{"formula": "MgFe5V6O24", "sg": "P1, no. 1", "xc": "r2SCAN+U", "energy relative to competing phases [meV/atom]": 30}
{"formula": "B33 HfPt", "sg": "Cmcm, no. 63", "xc": "r2SCAN", "energy relative to competing phases [meV/atom]": -139, "DOS(E_F) [per eV per atom]": 0.40}
{"formula": "Hf5BN3", "sg": "P3m1, no. 156", "xc": "r2SCAN", "energy relative to competing phases [meV/atom]": 52, "DOS(E_F) [per eV per atom]": 0.24}
{"formula": "Bi2Zn2Sb4Te4Se2S5", "sg": "P-3m1", "xc": "r2SCAN+rVV10", "remark": "with spin-orbit coupling", "energy relative to competing phases [meV/atom]": 62}
{"formula": "Sr2FeScO5", "sg": "Pmc2_1, no. 26", "xc": "r2SCAN+U", "energy relative to competing phases [meV/atom]": 15}
{"formula": "TlTaF8", "sg": "P-1, no. 2", "xc": "r2SCAN+rVV10", "energy relative to competing phases [meV/atom]": 20}
{"formula": "Li12Al13O26", "sg": "R-3, no. 148", "xc": "r2SCAN", "energy relative to competing phases [meV/atom]": 37, "DOS(E_F) [per eV per atom]": 0.22}
{"formula": "SiC", "sg": "Pbam, no. 55", "xc": "r2SCAN", "energy relative to competing phases [meV/atom]": 57}
{"formula": "KNdTe2", "sg": "R-3m", "xc": "HSE06", "energy relative to competing phases [meV/atom]": -130}
{"formula": "KLaTi3Bi3Sb2", "sg": "C2/m, no. 12", "xc": "r2SCAN+rVV10", "remark": "with spin-orbit coupling", "energy relative to competing phases [meV/atom]": 35}
{"formula": "BiTi6S13Cl", "sg": "P3, no. 143", "xc": "HSE06+D3", "energy relative to competing phases [meV/atom]": 67}
{"formula": "Mg13BeSn13SiP28", "sg": "C2", "xc": "r2SCANh", "energy relative to competing phases [meV/atom]": 13}
{"formula": "LaWB4", "sg": "Cmmm, no. 65", "xc": "r2SCAN+rVV10", "remark": "with spin-orbit coupling", "energy relative to competing phases [meV/atom]": 43}
{"formula": "Na23Nb8O32", "sg": "Cm", "xc": "r2SCAN", "energy relative to competing phases [meV/atom]": 23}
{"formula": "Sr2GeO4", "sg": "Fddd, no. 70", "xc": "r2SCAN", "energy relative to competing phases [meV/atom]": 22}
{"formula": "Sc6V24C25", "sg": "C2/m, no. 12", "xc": "r2SCAN", "energy relative to competing phases [meV/atom]": 23, "cohesive energy per atom [eV atom⁻¹]": 6.58, "DOS(E_F) [per eV per atom]": 0.37}